- orthorhombic (NH4)4(CO3)(HCO3)2·H2O [No. 42]: r2SCAN + SOC spin splitting ΔE_VB 0.00 meV, spin splitting of the conduction band 0.00 meV
- trigonal Cs3Li2ScBr8 [No. 164]: r2SCAN + SOC spin splitting ΔE_VB 0.00 meV, spin-splitting parameter α of the valence band 0.00 eV Å, spin splitting of the conduction band 0.00 meV, conduction-band spin-splitting constant α 0.00 eV Å